We ran r2SCAN on rescaled PBEsol geometries on a free-standing (111) slab, 1.36 nm thick, of cubic platinum (Pt) (Fm$\bar{3}$m) (d = 6 ML, current parallel to [10$\bar{1}$], T = 300 K) (remark: not checked against measurements) and found that its conductance per unit width in the ballistic limit (Fermi energy shifted by -0.2 eV) is 33.8 G₀/nm, its conductance per unit width in the ballistic limit (Fermi energy shifted by -0.1 eV) is 33.3 G₀/nm, its conductance per unit width in the ballistic limit (Fermi energy shifted by +0.1 eV) is 27.2 G₀/nm and its conductance per unit width in the ballistic limit (Fermi energy shifted by +0.2 eV) is 23.9 G₀/nm.